Calculated properties

compound  symmetry  theory  formation energy [eV per atom]
Mg6SSe5Te2Zn2  Fmm2, no. 42  DFT (PBEsol)  -1.0
Co4IrRu  Amm2, no. 38  DFT (PBEsol)  0.1